Simulation summary

DFT (PBE) run on Al3P2As in P3m1 finished: hole effective mass (harmonic mean over directions) = 0.309 m0, G_VRH = 45.64 GPa, E_Hill = 114.2 GPa, elastic tensor component C11 = 145.8 GPa, elastic tensor component C12 = 46.54 GPa
DFT (PBEsol) run on GeC7 in P-43m, -1% (001) biaxial strain finished: hole effective mass (harmonic mean over directions) = 0.341 m0, strain-induced change in total energy = 3.510 meV atom⁻¹, average in-plane normal stress (+ tensile, − compressive) = -8.155 GPa
r²SCAN+D3(BJ)-ATM run on Sc2TaNbO8 in I-4, -1% biaxial strain in the (001) plane finished: hole effective mass (harmonic mean over directions) = 1.740 m0
DFT (PBEsol) run on Zr2SrBaO6 in P4/mmm (remark: doubtful) finished: hole effective mass (harmonic mean over directions) = 1.213 m0
rVV10 run on SnSe (tin(II) selenide) in Cmcm, uniaxial [100] strain of -1.5%, laterally clamped (remark: doubtful: the k-points may have missed a band edge, or a crossing of bands) finished: hole effective mass (harmonic mean over directions) = 0.129 m0; vs measured: unstrained SnSe (orthorhombic, distorted NaCl, Pnma): hole mass = 0.15 m_e
DFT (PBE) run on ScGaN2 in R-3m, on the lattice of ScInN2 finished: hole effective mass (harmonic mean over directions) = 0.591 m0
DFT (PBEsol) run on Zr2S3Se in P3m1 finished: hole effective mass (harmonic mean over directions) = 0.284 m0
GLLB-SC run on AlBiO3 in R3m, under 5 GPa finished: hole effective mass (harmonic mean over directions) = 0.922 m0
r2SCAN meta-GGA run on AlInN2 in Pna21, ε_[010] = -1%, uniaxial finished: hole effective mass (harmonic mean over directions) = 0.722 m0, strain-induced change in total energy = 0.993 meV atom⁻¹, uniaxial stress (tension positive) = -2.350 GPa
r2SCAN meta-GGA run on h-boron nitride in P63/mmc (remark: doubtful) finished: hole effective mass (harmonic mean over directions) = 0.977 m0
DFT (PBE) run on Si2CO6 in C2, +2% uniaxial strain along [010], other dimensions held finished: hole effective mass (harmonic mean over directions) = 2.671 m0, strain-induced change in total energy = 1.805 meV atom⁻¹, uniaxial stress (tension positive) = 3.297 GPa
DFT (PBE) run on Ti2SrCaO6 in P4/mmm (remark: doubtful) finished: hole effective mass (harmonic mean over directions) = 1.131 m0